{"formula": "Au2GeTe3", "sg": "Imm2", "xc": "PET-OMat-S (machine-learned potential)", "lowest optical phonon at the zone centre (negative if imaginary) [cm⁻¹]": 21.66}
{"formula": "AgCl6CsSn", "sg": "P312", "xc": "DFT (r2SCAN)", "lowest optical phonon at the zone centre (negative if imaginary) [cm⁻¹]": 20.10}
{"formula": "Ta5Ru", "sg": "Cmmm", "case": "+3% uniaxial strain along [100]", "xc": "DFT (PBEsol)", "lowest optical phonon at the zone centre (negative if imaginary) [cm⁻¹]": 104.2}
{"formula": "BrCl2HNa4", "sg": "P2/m", "xc": "PET-OMAD-S+D3(BJ) (machine-learned potential)", "lowest optical phonon at the zone centre (negative if imaginary) [cm⁻¹]": 66.47}
{"formula": "Na2YKI5Br", "sg": "P1", "case": "on the lattice of Na2YAgI5Br", "xc": "PET-OMat-S (machine-learned potential)", "lowest optical phonon at the zone centre (negative if imaginary) [cm⁻¹]": 33.12}
{"formula": "ilmenite NiO3Ti", "sg": "R-3", "xc": "DFT (PBEsol)", "remark": "not the ground state", "lowest optical phonon at the zone centre (negative if imaginary) [cm⁻¹]": 194.9}
{"formula": "CoPbTi2", "sg": "F-43m", "xc": "DFT (LDA)", "lowest optical phonon at the zone centre (negative if imaginary) [cm⁻¹]": 153.9}
{"formula": "FeGa5Hf", "sg": "P4/mmm", "case": "-2.4% uniaxial strain along [100]", "xc": "DFT (r2SCAN)", "lowest optical phonon at the zone centre (negative if imaginary) [cm⁻¹]": 98.41}